{"compound": "Ti2Te", "space_group": "C2/m", "system": "(100) surface, 14.1 Å film", "method": "v2-sregTM", "electronic DOS in a window of about ±0.2 eV centered on the Fermi energy [states/eV per atom]": 0.959}
{"compound": "Al5Ru6Mo", "space_group": "Immm", "system": "(001) surface, 12.7 Å thick", "method": "vdW-DF3-opt2", "electronic DOS in a window of about ±0.2 eV centered on the Fermi energy [states/eV per atom]": 0.656}